Simulation summary

rhombohedral As1 Ga1 In1 Sb1 (R3m) | B3LYP+D3(BJ) | theoretical electronic band gap 0.68 eV
SnGe3Se2S2 (Pm) | HSE06@PBE | theoretical electronic band gap 1.29 eV